DFT results

formula, system, functional, remark, result
Br-terminated Si(111), "reaction H2(g) + Br* → H* + HBr(g) (exchange with a surface group; the two bonds swap partners) at a surface Si atom, slab model with a 1.15 nm² lateral cell", r2SCAN+rVV10, not checked against measurements; a higher saddle may lie on the way, activation barrier relative to the adsorbed state 1.33 eV; ΔE_TS with reactants at infinite separation as reference 2.21 eV; reverse barrier height with respect to the products in their adsorbed state 1.72 eV; effective energy barrier including the desorption step (largest climb from any state to any later state) 2.21 eV
amorphous SiO2 with an areal OH density of 4.1 groups/nm², "reaction O-H* + O-SiH2(NHtBu)* → (O)2SiH2* + tBuNH2 (later ligand exchange; following O-H* + SiH2(NHtBu)2 → O-SiH2(NHtBu)* + tBuNH2; the grafted Si is bonded to one O of the surface), slab model with a 1.45 nm² lateral cell", r2SCAN+rVV10, this method missed its lab check on barriers; may be largely strain; one patch of a glass that a learned potential made, activation barrier relative to the start of the reaction pathway 0.49 eV; reverse barrier height with respect to the products in their adsorbed state 0.41 eV; effective energy barrier including the desorption step (largest climb from any state to any later state) 0.84 eV